Simulation summary

SrMgPd [P-62m, no. 189] by r2SCAN meta-GGA → calculated band-gap energy 0.0 eV